{"formula": "TiCo3Ga2", "sg": "P4/mmm", "xc": "r²SCAN", "mean net atomic charge of Ti from Bader analysis [e]": 1.38, "mean net atomic charge of Co from Bader analysis [e]": -0.60, "mean net atomic charge of Ga from Bader analysis [e]": 0.21}
{"formula": "K2Cu2HgBr6", "sg": "C2/m", "xc": "r2SCAN+rVV10", "ΔEf [eV atom⁻¹]": -0.9}